Computed values

Task: estimate the r2SCAN+rVV10 result for Cs₈CrO₅(N₃)₃F(1 0 0) (P1) (NM calculation) (remark: perhaps lowered by a distortion).
Answer: surface energy 0.27 J m⁻²

Q: What does r2SCAN meta-GGA give for wurtzite LiI(202̄1)?
A: The surface energy is 0.20 J m⁻².

Task: estimate the DFT (PBEsol) result for the (110) surface of V4BeC4 (I4/m).
Answer: surface energy 1.94 J m⁻²

Task: estimate the r2SCAN meta-GGA result for Rb₃LaF₆(0 1 1) (P2₁/c).
Answer: surface energy 0.29 J m⁻²

Task: estimate the r2SCAN meta-GGA result for Au₂TaSbO₆(1 1 1̄) (C2/m).
Answer: surface energy 0.87 J m⁻²

Q: What does r2SCAN meta-GGA give for rock salt PbSe(3 1 1) (Fm3̄m)?
A: The surface energy is 0.33 J m⁻².

Task: estimate the r2SCAN meta-GGA result for the (0001) surface of Ti15TaN16S8 (P3m1).
Answer: surface energy 0.84 J m⁻²

Q: What does r2SCAN meta-GGA give for the (21-30) surface of Li2O (P-62m) (remark: may be polar)?
A: The surface energy is 0.72 J m⁻².

Task: estimate the r2SCAN meta-GGA result for the (001) surface of Mg3ZnO4 (I4/mmm).
Answer: surface energy 1.02 J m⁻²

Task: estimate the DFT (PBEsol) result for MoCrRu₄ZnAl(1 0 0) (P4/mmm).
Answer: surface energy 2.65 J m⁻²

Task: estimate the r2SCAN meta-GGA result for MoMn₂C₂(0 1 1) (Cmcm).
Answer: surface energy 1.55 J m⁻²

Q: What does r2SCAN meta-GGA give for MnTc₃O₈(1 1 1) (C222)?
A: The surface energy is 0.99 J m⁻².

Task: estimate the r2SCAN meta-GGA result for CuMg₂GaS₄(1 1 0) (I4̄).
Answer: surface energy 0.93 J m⁻²

Task: estimate the r2SCAN meta-GGA result for Bi₆RuO₁₂(1 0 1̄) (P1̄).
Answer: surface energy 0.31 J m⁻²

Q: What does r2SCAN+rVV10 give for the (12-32) surface of Tl4Sb4TeS7 (R3m)?
A: The surface energy is 0.31 J m⁻².

Task: estimate the DFT (PBEsol) result for HfTa₂W₂B₄C₃(101̄5) (P6̄m2).
Answer: surface energy 3.54 J m⁻²

Q: What does r2SCAN meta-GGA give for the (112) surface of CuGaSe2 (P-4m2)?
A: The surface energy is 0.42 J m⁻².

Task: estimate the r2SCAN meta-GGA result for the (010) surface of AgNiO3 (Cmmm).
Answer: surface energy 1.38 J m⁻²

Q: What does r2SCAN meta-GGA give for CsCl-type TiCo(1 1 0)?
A: The surface energy is 2.30 J m⁻².

Task: estimate the r2SCAN+rVV10 result for the (021) surface of YBiFeMoO7 (Cc) (remark: perhaps lowered by a distortion).
Answer: surface energy 1.01 J m⁻²

Task: estimate the r2SCAN meta-GGA result for θ-TaN(202̄1).
Answer: surface energy 3.25 J m⁻²

Q: What does r2SCAN meta-GGA give for LuSbO₄(1 0 1̄) (P2/c)?
A: The surface energy is 1.34 J m⁻².

Q: What does r2SCAN+U give for the (011) surface of CrMoO3 (P2/c)?
A: The surface energy is 1.49 J m⁻².

Q: What does r2SCAN+rVV10 give for W₃As₄Se₁₂(112̄6) (P31m) (remark: may be polar)?
A: The surface energy is 0.53 J m⁻².